[r2SCAN + T-matrix and Boltzmann transport] 4H-SiC, tellurium substituting for carbon, 4H phase, carbon k position, q = +2, 1×10²⁶ defects/m³, 300 K, relaxation-time approx., no scattering by free electrons or holes (remark: this method missed its lab check on dopants that give free carriers; the defect's scattering is probably a little low): phonon frequency at 50% cumulative lattice thermal conductivity = 2.6 THz, phonon mean free path (MFP) at which cumulative κ reaches 50% of the total = 710 nm